rhombohedral Al3Pd3PtSi (No. 146), Ni_Pt, 1/4 substitution by r2SCAN => density of states within about 0.4 eV of the Fermi level 0.238 states/eV per atom
orthorhombic InAg2MgF7 (No. 74), Tl_In, 1/4 substitution by r²SCAN+D3(BJ) => substitution energy 3.3 eV
wurtzite ZnS, Si_Zn, 1/18 substitution by r2SCAN => lattice constant a 3.797 Å, lattice constant c 6.359 Å, mean distance from the doped site to its 4 nearest neighbours 2.515 Å, change in volume per atom 1.404 %
triclinic PbMgSe2 (No. 2), neutral V_Se (next to 2 Mg and 4 Pb), 32-atom simulation cell by SCAN0 => computed widest gap near the Fermi level 1.526 eV, computed gap between filled and empty levels 1.526 eV
tetragonal ordered In0.2Al0.8N (No. 82) by HSE06 => energy of formation -1.1 eV/atom
trigonal Al5Ga (No. 164), neutral V_Ga, 24-atom simulation cell by optB86b-vdW => density of states within about 0.4 eV of the Fermi level 0.400 states/eV per atom
monoclinic ordered Si0.5Ge0.25Sn0.25 (No. 10), (100) facet, slab thickness 13.3 Å, H-passivated by HSE06 => electron affinity 3.8 eV
Bi3SbP4S4 (P1) by rVV10 => bulk modulus 22 GPa
rhombohedral Al7P4As2Sb (No. 160), neutral As_Al (site 7 of 7), 56-atom simulation cell by HSE06 => computed widest gap near the Fermi level 0.321 eV, computed gap between filled and empty levels 0.321 eV
monoclinic NiMgP2O7 (No. 5) by DD-r²SCANH => computed widest gap near the Fermi level 7.883 eV, computed gap between filled and empty levels 7.883 eV, largest spin moment on one atom 1.818 μB
orthorhombic Mo3TaTi (No. 42), (010) facet, slab thickness = 4.5 Å by HSE06 => work function 4.7 eV
trigonal Zn2CdBe3Te6 (No. 156) by HSEsol => computed widest gap near the Fermi level 2.022 eV, computed gap between filled and empty levels 2.022 eV